We ran GGA-PBEsol on a (110)-oriented surface of Pb2Sn4Se3Te3 (space group No. 10) (11.3 Å slab) and found that its ionisation energy is 4.6 eV.
When NbWSe4 (space group P-6m2) is calculated with LAK, the N(E) within ~0.4 eV of EF is 0.373 states/eV per atom.
We ran GGA-PBEsol on a two-dimensional crystal of ordered Al0.5Ga0.5Cl3 and found that its ionisation energy is 7.9 eV.
We ran r2SCAN meta-GGA on a neutral native cadmium interstitial in CdSnAs2 (space group No. 166) (28-site supercell) and found that its max. displacement of host atoms is 0.455 Å.